DFT results

the GaN/Si0.9Al0.1N1.3 interface was studied in r2SCAN with hybrid band edges (remark: a learned potential made the glass; this method failed a lab check: barrier for electrons), where its CBO (Si0.9Al0.1N1.3 relative to GaN) equals 1.50 eV.

the Na (100) (Im-3m)/KNdTe2 (10-14) (R-3m) contact was studied in r2SCAN+rVV10 with HSE06 band edges (remark: this method failed a lab check: a barrier's change between two metals on one substrate; 4f levels left out), where its n-type Schottky barrier height equals 0.109 eV and its p-type Schottky barrier height equals 1.48 eV.

Within r2SCAN+rVV10 with HSE06 band edges, Im-3m K(100) on Pbcn Rh2O3(100) (remark: this method failed a lab check: a barrier's change between two metals on one substrate) is found to have an n-type Schottky barrier height of 1.11 eV and a p-type Schottky barrier height of 1.45 eV.

the YPt3 (110) (Pm-3m)/SiO2 (01-11) (P3221) contact was studied in r2SCAN+rVV10 with HSE06 band edges (remark: this method failed a lab check: a barrier's change between two metals on one substrate), where its n-type Schottky barrier height equals 3.56 eV and its p-type Schottky barrier height equals 4.31 eV.

Within r2SCAN+rVV10 with HSE06 band edges, Im-3m W(100) on Pca21 ZrO2(100) (remark: this method failed a lab check: a barrier's change between two metals on one substrate) is found to have an n-type Schottky barrier height of 1.48 eV and a p-type Schottky barrier height of 4.02 eV.

Within r2SCAN+rVV10 with HSE06 band edges, the ThN (111) (Fm-3m)/6H SiC (0001)B contact (remark: this method failed a lab check: a barrier's change between two metals on one substrate) is found to have an n-type Schottky barrier height of 0.765 eV and a p-type Schottky barrier height of 2.15 eV.

I41/amd Sn(100) on I4/mmm Ca4Sb2O(001) was studied in r2SCAN+rVV10 with HSE06 band edges (remark: this method failed a lab check: a barrier's change between two metals on one substrate), where its n-type Schottky barrier height equals 0.786 eV and its p-type Schottky barrier height equals 0.579 eV.

P63/mmc Dy(10-10) on Pnma GeSe(001), fit 2 was studied in r2SCAN+rVV10 with HSE06 band edges (remark: this method failed a lab check: a barrier's change between two metals on one substrate; 4f levels left out), where its n-type Schottky barrier height equals 0.599 eV and its p-type Schottky barrier height equals 0.733 eV.